{"formula": "gaseous AgCl(CNMe)", "case": "name: chloro(methyl isocyanide)silver", "xc": "binary-encounter-Bethe (BEB) theory on Hartree-Fock orbitals with an ωB97M-V threshold", "remark": "not checked against measurements; Hartree-Fock's electronic state may differ from DFT's", "total electron ionization cross section at 10 eV [Å²]": 0.311, "total electron ionization cross section at 12 eV [Å²]": 1.30, "total electron ionization cross section at 15 eV [Å²]": 2.82, "total electron ionization cross section at 20 eV [Å²]": 5.68, "total electron ionization cross section at 30 eV [Å²]": 9.92, "total electron ionization cross section at 50 eV [Å²]": 13.5}
{"formula": "antiparallel bilayer of MoSe2 sliding from AbA BaB to AbA CbC stacking", "case": "sites lettered from the bottom, anions in capitals", "xc": "optB86b-vdW", "remark": "not checked against measurements; sensitive to the choice of valence shells", "interlayer binding energy (BE) for the stacking sequence AbA BaB [meV/Å²]": 25.22, "barrier to in-plane interlayer translation out of AbA BaB stacking [meV per unit cell]": 26.91, "E_barrier/area for interlayer sliding from AbA BaB [meV/Å²]": 2.869, "sliding barrier height (initial stacking AbA CbC) [meV per unit cell]": 4.60, "ideal interlayer shear strength for sliding from AbA BaB stacking [MPa]": 606}